First-principles data

Crystal, Symmetry, Theory, Result, observed
Ba3PdV4(PO4)8, P1, r2SCAN+U, density ρ 3.72 g/cm^3; signed distance to the hull of all other phases (positive above) 26 meV atom⁻¹, -
Ge2Ta9S6, "P-62m, hexagonal", DFT (r2SCAN), density ρ 10.62 g/cm^3; signed distance to the hull of all other phases (positive above) 109 meV atom⁻¹; energy of cohesion 6.47 eV per atom; electronic DOS g(E_F) 0.54 per eV per atom, -
La2Th, Immm, r2SCAN+rVV10, density ρ 8.37 g/cm^3; signed distance to the hull of all other phases (positive above) 50 meV atom⁻¹; energy of cohesion 4.89 eV per atom; electronic DOS g(E_F) 1.72 per eV per atom, -
BaPdCd2, "Cmcm, orthorhombic", DFT (r2SCAN), density ρ 7.39 g/cm^3; signed distance to the hull of all other phases (positive above) -24 meV atom⁻¹; energy of cohesion 2.58 eV per atom; electronic DOS g(E_F) 0.49 per eV per atom, -
ZrSi2-type TiGe2, -, DFT-PBEsol, density ρ 6.81 g/cm^3; signed distance to the hull of all other phases (positive above) 15 meV atom⁻¹; electronic DOS g(E_F) 0.29 per eV per atom, "TiGe2 (TiSi2 type, Fddd): density = 6.69 g/cm³ (X-ray)"
CsY6Si8, "Immm, orthorhombic", DFT (r2SCAN), density ρ 4.04 g/cm^3; signed distance to the hull of all other phases (positive above) 86 meV atom⁻¹; energy of cohesion 4.85 eV per atom; electronic DOS g(E_F) 0.49 per eV per atom, -
antiperovskite Rb3AuO, Pm-3m, DFT (r2SCAN), density ρ 4.66 g/cm^3; signed distance to the hull of all other phases (positive above) 20 meV atom⁻¹; energy of cohesion 2.45 eV per atom, -
CsScC6Te2, "P2_1/m, monoclinic", r2SCAN+rVV10, density ρ 3.60 g/cm^3; signed distance to the hull of all other phases (positive above) 71 meV atom⁻¹; energy of cohesion 6.15 eV per atom; electronic DOS g(E_F) 0.09 per eV per atom, -
PbBi2O4, "P1, triclinic", optB86b-vdW, density ρ 9.00 g/cm^3; signed distance to the hull of all other phases (positive above) 35 meV atom⁻¹, -
Pt4SiAs5Se2, "P2_1, monoclinic", DFT (r2SCAN), density ρ 10.13 g/cm^3; signed distance to the hull of all other phases (positive above) 41 meV atom⁻¹; energy of cohesion 4.46 eV per atom; electronic DOS g(E_F) 0.25 per eV per atom, -
VCu, P4/nmm, DFT (r2SCAN), density ρ 7.53 g/cm^3; signed distance to the hull of all other phases (positive above) 73 meV atom⁻¹; energy of cohesion 4.21 eV per atom; electronic DOS g(E_F) 0.62 per eV per atom, -
CaAg3F6, "C2/m, monoclinic", DFT (r2SCAN), density ρ 5.14 g/cm^3; energy of cohesion 3.68 eV per atom, -
In2HfO3, "Pnma, orthorhombic", r2SCAN+rVV10, density ρ 6.50 g/cm^3; signed distance to the hull of all other phases (positive above) 281 meV atom⁻¹; energy of cohesion 5.60 eV per atom, -
CsSrRu4As4, "Cmmm, orthorhombic", DFT (r2SCAN), density ρ 7.01 g/cm^3; signed distance to the hull of all other phases (positive above) 65 meV atom⁻¹; energy of cohesion 4.49 eV per atom; electronic DOS g(E_F) 0.42 per eV per atom, -
MgNiIr5CdB2, "P2/m, monoclinic", hybrid DFT (HSE06), density ρ 15.13 g/cm^3; signed distance to the hull of all other phases (positive above) 58 meV atom⁻¹, -
LiSrCaMg2AlN4, "C2/m, monoclinic", DFT (r2SCAN), density ρ 3.44 g/cm^3; signed distance to the hull of all other phases (positive above) 53 meV atom⁻¹; energy of cohesion 4.16 eV per atom, -